Computed values

Crystal	Space group	Case	Theory	Remark	ΔHf [eV per atom]
Ni2 Te3 V1	P21/m	sheet, 1-layer slab	r2SCAN+D3(BJ)	-	-0.23
Bi2 Fe4 O9	Pbam	-	HSE06	not the ground state; doubtful: it includes the strain energy of another functional's geometry	-1.53
orthorhombic BiVO4	-	-	LDA	doubtful: it includes the strain energy of another functional's geometry	-2.26
Ni1 Ti4 Zn1	P4/mmm	-	PBEsol	-	-0.25